Simulation summary

Compound & Space group & System & Method & Remark & Huang–Rhys factor in charge state 0, starting from the geometry of charge state -1 & ħΩ (charge 0, 0/-1 configuration coordinate) [meV] & Huang–Rhys factor in charge state -1, starting from the geometry of charge state 0 & ħΩ (charge -1, 0/-1 configuration coordinate) [meV] & Emission linewidth at 0 K for hole capture by the -1 charge state [eV] \\
\hline
α-alumina & R$\bar{3}$c, #167 & Cu$_{i}$, total magnetic moment 1 μB for q = 0 and 0 μB for q = -1, metastable configuration at q = -1 & DD-r2SCAN & one charge is never the lowest (negative U); one vibration describes it poorly; such values missed their lab check & 69 & 22 & 56 & 21 & 0.58 \\
α-quartz silica & P3$_2$21, #154 & (S$_{O}$–H$_{i}$) defect complex, total magnetic moment 1 μB for q = 0 and 0 μB for q = -1, metastable configuration at q = -1 & HISS & one charge is never the lowest (negative U); one vibration describes it poorly; such values missed their lab check & 69 & 35 & 38 & 69 & 0.71 \\